DFT results

Task: estimate the DFT-r2SCAN result for an In atom (bonded to 5 O; to 6 O without the defect; 2.35 Å from the defect) at an O vacancy (charge +2; the missing O was bonded to 3 In; nearest metals In at 2.3 Å, In at 2.4 Å, In at 2.5 Å, Zn at 3.2 Å and In at 3.4 Å) in amorphous In-Ga-Zn-O (In:Ga:Zn = 2:1:2) (remark: not checked against measurements; a learned potential made the glass; includes a lasting rearrangement of the glass; without the cell's charged background, about 0.2 eV higher per unit of positive charge; with the core hole its sign may differ).
Answer: initial-state In 1s binding-energy shift (relative to its element's mean in the defect-free film) 0.58 eV and initial-state In 1s binding-energy shift (relative to the same atom without the defect) 0.30 eV

Task: estimate the PBEsol (partly with r²SCAN force constants) + T-matrix and Boltzmann transport result for Cr$_{\mathrm{Ga}}$ in β-gallia (octahedral Ga site, charge +1, 2 unpaired electrons, no free-carrier scattering, 1e20 defects/cm³) (remark: the same calculation in r2SCAN missed its lab check on dopants that give free carriers; the defect's scattering is probably a little low; leaves out scattering by the defect's spin or reorientation; the change in the bonds probably reaches beyond the atoms calculated; sensitive to a small gap between the defect's levels).
Answer: mean phonon-defect scattering rate (1.5 THz) 2.4 ns⁻¹, mean phonon-defect scattering rate (2 THz) 11 ns⁻¹, mean phonon-defect scattering rate (3 THz) 45 ns⁻¹, mean phonon-defect scattering rate (4 THz) 41 ns⁻¹ and mean phonon-defect scattering rate (6 THz) 57 ns⁻¹

Task: estimate the r²SCAN molecular dynamics result for the recoil ejection of In from the surface of clean In$_{0.5}$Ga$_{0.5}$As(110) (kick 50° from the outward normal at a random open azimuth to the In atom, which has 3 In-As bonds to the surface and lies 0.71 Å below the highest atom, 1.46 nm² cell at 0 K) (remark: not checked against measurements; may be off, as the trajectory didn't conserve energy well).
Answer: outward kinetic energy left to the In once it has escaped (estimated after a recoil of 9.646 eV) 0.04 eV

Q: What does DFT-r2SCAN give for a Ga atom (bonded to 4 O; 2.07 Å from the defect) at an O vacancy (charge +2; the missing O was bonded to 2 Ga and 1 Zn; nearest metals Ga at 2.0 Å, Ga at 2.1 Å, Zn at 2.5 Å, Ga at 3.3 Å and Ga at 3.4 Å) in amorphous Ga-Zn-O with Ga:Zn = 1:1 (remark: such values missed their lab check; a learned potential made the glass)?
A: The quadrupole coupling C_Q of ⁷¹Ga is -18.7 MHz and the field-gradient asymmetry η is 0.77.